Calculated properties

[LDA+U] Ti₆N₂O (space group P3̄1m, No. 162): density of states within about 0.4 eV of the Fermi level = 0.689 states/eV per atom
[r2SCAN meta-GGA] Ti2CoZn (space group P4/mmm), (110) surface, 8.5 Å film: density of states within about 0.2 eV of the Fermi level = 0.741 states/eV per atom, spin polarisation near the Fermi level = 26.06 %, largest spin moment on one atom = 1.552 μB